First-principles data

- gaseous SnCl2(PMe3), name: dichloro(trimethylphosphine)tin: binary-encounter-Bethe (BEB) theory on G0W0 levels//ωB97X-D3(BJ) (remark: not checked against measurements) electron-impact ionisation rate coefficient for Maxwellian electrons at kT = 2 eV 1e-15 m³/s, electron-impact ionisation rate coefficient for Maxwellian electrons at kT = 3 eV 7.2e-15 m³/s, electron-impact ionisation rate coefficient for Maxwellian electrons at kT = 5 eV 4.2e-14 m³/s, electron-impact ionisation rate coefficient for Maxwellian electrons at kT = 10 eV 2e-13 m³/s
- gaseous TaF4(OtBu), name: (tert-butoxo)tetrafluorotantalum: binary-encounter-Bethe (BEB) theory on G0W0 levels//ωB97X-D3(BJ) (remark: not checked against measurements) electron-impact ionisation rate coefficient for Maxwellian electrons at kT = 2 eV 1.2e-16 m³/s, electron-impact ionisation rate coefficient for Maxwellian electrons at kT = 3 eV 1.6e-15 m³/s, electron-impact ionisation rate coefficient for Maxwellian electrons at kT = 5 eV 1.5e-14 m³/s, electron-impact ionisation rate coefficient for Maxwellian electrons at kT = 10 eV 1.1e-13 m³/s
- gaseous BMe2(OH2), name: aquadimethylboron: binary-encounter-Bethe (BEB) theory on G0W0 levels//ωB97X-D3(BJ) (remark: not checked against measurements) electron-impact ionisation rate coefficient for Maxwellian electrons at kT = 2 eV 1.1e-15 m³/s, electron-impact ionisation rate coefficient for Maxwellian electrons at kT = 3 eV 5e-15 m³/s, electron-impact ionisation rate coefficient for Maxwellian electrons at kT = 5 eV 2.2e-14 m³/s, electron-impact ionisation rate coefficient for Maxwellian electrons at kT = 10 eV 9.4e-14 m³/s
- gaseous AlH(NMe2)2, name: bis(dimethylamido)hydridoaluminium: binary-encounter-Bethe (BEB) theory on G0W0 levels//ωB97X-D3(BJ) (remark: not checked against measurements) electron-impact ionisation rate coefficient for Maxwellian electrons at kT = 2 eV 7.1e-16 m³/s, electron-impact ionisation rate coefficient for Maxwellian electrons at kT = 3 eV 5e-15 m³/s, electron-impact ionisation rate coefficient for Maxwellian electrons at kT = 5 eV 3e-14 m³/s, electron-impact ionisation rate coefficient for Maxwellian electrons at kT = 10 eV 1.5e-13 m³/s
- gaseous Rh(EtCp)(CO)2, name: dicarbonyl(ethylcyclopentadienyl)rhodium: binary-encounter-Bethe (BEB) theory on G0W0 levels//ωB97X-D3(BJ) (remark: not checked against measurements) electron-impact ionisation rate coefficient for Maxwellian electrons at kT = 2 eV 1.3e-15 m³/s, electron-impact ionisation rate coefficient for Maxwellian electrons at kT = 3 eV 7.8e-15 m³/s, electron-impact ionisation rate coefficient for Maxwellian electrons at kT = 5 eV 4.4e-14 m³/s, electron-impact ionisation rate coefficient for Maxwellian electrons at kT = 10 eV 2.1e-13 m³/s
- gaseous AlMe2(SH), name: dimethyl(sulfanyl)aluminium: binary-encounter-Bethe (BEB) theory on G0W0 levels//ωB97X-D3(BJ) (remark: not checked against measurements) electron-impact ionisation rate coefficient for Maxwellian electrons at kT = 2 eV 4.1e-16 m³/s, electron-impact ionisation rate coefficient for Maxwellian electrons at kT = 3 eV 3.4e-15 m³/s, electron-impact ionisation rate coefficient for Maxwellian electrons at kT = 5 eV 2.2e-14 m³/s, electron-impact ionisation rate coefficient for Maxwellian electrons at kT = 10 eV 1.1e-13 m³/s
- gaseous Ir(EtCp)(C2H4)2, name: (ethylcyclopentadienyl)bis(ethylene)iridium: binary-encounter-Bethe (BEB) theory on G0W0 levels//ωB97X-D3(BJ) (remark: not checked against measurements) electron-impact ionisation rate coefficient for Maxwellian electrons at kT = 2 eV 2.1e-15 m³/s, electron-impact ionisation rate coefficient for Maxwellian electrons at kT = 3 eV 1.3e-14 m³/s, electron-impact ionisation rate coefficient for Maxwellian electrons at kT = 5 eV 6.7e-14 m³/s, electron-impact ionisation rate coefficient for Maxwellian electrons at kT = 10 eV 3e-13 m³/s
- gaseous GaMe(O2CH), name: (formato)(methyl)gallium: binary-encounter-Bethe (BEB) theory on G0W0 levels//ωB97X-D3(BJ) (remark: not checked against measurements) electron-impact ionisation rate coefficient for Maxwellian electrons at kT = 2 eV 3.5e-16 m³/s, electron-impact ionisation rate coefficient for Maxwellian electrons at kT = 3 eV 2.4e-15 m³/s, electron-impact ionisation rate coefficient for Maxwellian electrons at kT = 5 eV 1.5e-14 m³/s, electron-impact ionisation rate coefficient for Maxwellian electrons at kT = 10 eV 7.5e-14 m³/s
- gaseous RuMeF2, name: difluoro(methyl)ruthenium: binary-encounter-Bethe (BEB) theory on G0W0 levels//ωB97X-D3(BJ) (remark: not checked against measurements) electron-impact ionisation rate coefficient for Maxwellian electrons at kT = 2 eV 1.8e-16 m³/s, electron-impact ionisation rate coefficient for Maxwellian electrons at kT = 3 eV 1.6e-15 m³/s, electron-impact ionisation rate coefficient for Maxwellian electrons at kT = 5 eV 1.2e-14 m³/s, electron-impact ionisation rate coefficient for Maxwellian electrons at kT = 10 eV 6.7e-14 m³/s
- gaseous TiCl3(OSiMe3), name: trichloro(trimethylsiloxo)titanium: binary-encounter-Bethe (BEB) theory on G0W0 levels//ωB97X-D3(BJ) (remark: not checked against measurements) electron-impact ionisation rate coefficient for Maxwellian electrons at kT = 2 eV 4.2e-16 m³/s, electron-impact ionisation rate coefficient for Maxwellian electrons at kT = 3 eV 4.4e-15 m³/s, electron-impact ionisation rate coefficient for Maxwellian electrons at kT = 5 eV 3.3e-14 m³/s, electron-impact ionisation rate coefficient for Maxwellian electrons at kT = 10 eV 1.9e-13 m³/s
- gaseous RuH(PF3)2, name: hydridobis(trifluorophosphine)ruthenium: binary-encounter-Bethe (BEB) theory on G0W0 levels//ωB97X-D3(BJ) (remark: not checked against measurements) electron-impact ionisation rate coefficient for Maxwellian electrons at kT = 2 eV 5.6e-16 m³/s, electron-impact ionisation rate coefficient for Maxwellian electrons at kT = 3 eV 3.7e-15 m³/s, electron-impact ionisation rate coefficient for Maxwellian electrons at kT = 5 eV 2.2e-14 m³/s, electron-impact ionisation rate coefficient for Maxwellian electrons at kT = 10 eV 1.1e-13 m³/s
- gaseous MoMe, name: methylmolybdenum: binary-encounter-Bethe (BEB) theory on G0W0 levels//ωB97X-D3(BJ) (remark: not checked against measurements) electron-impact ionisation rate coefficient for Maxwellian electrons at kT = 2 eV 1.2e-15 m³/s, electron-impact ionisation rate coefficient for Maxwellian electrons at kT = 3 eV 6.4e-15 m³/s, electron-impact ionisation rate coefficient for Maxwellian electrons at kT = 5 eV 2.8e-14 m³/s, electron-impact ionisation rate coefficient for Maxwellian electrons at kT = 10 eV 1.1e-13 m³/s
- gaseous Ta(NtBu)Br2, name: dibromo(tert-butylimido)tantalum: binary-encounter-Bethe (BEB) theory on G0W0 levels//ωB97X-D3(BJ) (remark: not checked against measurements) electron-impact ionisation rate coefficient for Maxwellian electrons at kT = 2 eV 8.9e-16 m³/s, electron-impact ionisation rate coefficient for Maxwellian electrons at kT = 3 eV 6.9e-15 m³/s, electron-impact ionisation rate coefficient for Maxwellian electrons at kT = 5 eV 4.3e-14 m³/s, electron-impact ionisation rate coefficient for Maxwellian electrons at kT = 10 eV 2.1e-13 m³/s
- gaseous BMe2(dmae), name: (2-dimethylaminoethoxy)dimethylborane: binary-encounter-Bethe (BEB) theory on Hartree-Fock orbitals with an ωB97M-V threshold (remark: not checked against measurements) electron-impact ionisation rate coefficient for Maxwellian electrons at kT = 2 eV 4.1e-16 m³/s, electron-impact ionisation rate coefficient for Maxwellian electrons at kT = 3 eV 3.3e-15 m³/s, electron-impact ionisation rate coefficient for Maxwellian electrons at kT = 5 eV 2.3e-14 m³/s, electron-impact ionisation rate coefficient for Maxwellian electrons at kT = 10 eV 1.3e-13 m³/s
- gaseous PtO3, name: platinum trioxide: binary-encounter-Bethe (BEB) theory on G0W0 levels//ωB97X-D3(BJ) (remark: not checked against measurements) electron-impact ionisation rate coefficient for Maxwellian electrons at kT = 2 eV 8.8e-17 m³/s, electron-impact ionisation rate coefficient for Maxwellian electrons at kT = 3 eV 9.9e-16 m³/s, electron-impact ionisation rate coefficient for Maxwellian electrons at kT = 5 eV 8.3e-15 m³/s, electron-impact ionisation rate coefficient for Maxwellian electrons at kT = 10 eV 5.2e-14 m³/s
- gaseous Pt(MeCp), name: (methylcyclopentadienyl)platinum: binary-encounter-Bethe (BEB) theory on G0W0 levels//ωB97X-D3(BJ) (remark: not checked against measurements) electron-impact ionisation rate coefficient for Maxwellian electrons at kT = 2 eV 2.1e-15 m³/s, electron-impact ionisation rate coefficient for Maxwellian electrons at kT = 3 eV 1.1e-14 m³/s, electron-impact ionisation rate coefficient for Maxwellian electrons at kT = 5 eV 5.2e-14 m³/s, electron-impact ionisation rate coefficient for Maxwellian electrons at kT = 10 eV 2.1e-13 m³/s